First-principles data

Calculations on the (100) face of BeCd4Te5 (Imm2) (film 8.9 angstroms in thickness) with mBEEF yield an ionization potential of 5.73 eV.
With DFT-PBEsol, we obtain for the (11-20) face of CsPbBiCl6 (P312) (film 3.7 angstroms in thickness) an ionization potential of 6.72 eV.
Calculations on a two-dimensional crystal of MgPSe3 with HISS yield an ionization potential of 6.99 eV.
Calculations on the (101) face of AuGaSe2 (P42/m) (film 4.4 angstroms in thickness) with DFT (LDA) yield an ionization potential of 5.69 eV.
Calculations on the (100) surface of Cd5Se4Te (I-4) (19.5 Å film) with DFT-PBEsol yield an ionization potential of 5.53 eV.
Calculations on the (11-20) face of CdHg3S2Te2 (R3m) (film 8.7 angstroms in thickness) with HISS yield an ionization potential of 6.04 eV.
With HSE12, we obtain for a two-dimensional crystal of boron monoselenide (R-3m) (1L) an ionization potential of 6.51 eV.
Calculations on the (110) face of lithium aluminum diselenide (I-42d) (film 8.3 angstroms in thickness) with HSEsol yield an ionization potential of 6.79 eV.
Calculations on the (110) face of V2Cr2GaSe8 (Imm2) (film 10.1 angstroms in thickness) with DFT-r2SCAN yield an ionization potential of 5.35 eV.
Calculations on the (110) face of ZrPbO4 (I41md) (film 12.3 angstroms in thickness) with TASK yield an ionization potential of 7.89 eV.
Calculations on the (101) face of Rb2ZrCl4Br2 (I4/m) (film 11.9 angstroms in thickness) with DFT-HSE06 yield an ionization potential of 7.54 eV.
Calculations on the (101) face of Cs2PoCl2Br4 (I4/mmm) (film 12.5 angstroms in thickness) with SCAN+rVV10 yield an ionization potential of 6.61 eV.